{"compound": "triclinic GaAl3O6", "space_group": "P-1, #2", "method": "DFT-r2SCAN", "density [g/cm³]": 4.27, "energy above competing phases [meV/atom]": 12, "cohesive energy [eV/atom]": 6.06}
{"compound": "β-NiGa", "method": "DFT-r2SCAN", "density [g/cm³]": 8.95, "energy above competing phases [meV/atom]": 46, "cohesive energy [eV/atom]": 4.09, "states at Fermi level [per eV per atom]": 0.40}
{"compound": "triclinic Ca47Sc2Al17", "space_group": "P1, #1", "method": "DFT-r2SCAN", "density [g/cm³]": 1.90, "energy above competing phases [meV/atom]": 35, "cohesive energy [eV/atom]": 2.68, "states at Fermi level [per eV per atom]": 0.30}
{"compound": "hexagonal ZrRhAs", "space_group": "P63mc, #186", "method": "DFT-r2SCAN", "density [g/cm³]": 8.12, "cohesive energy [eV/atom]": 5.77}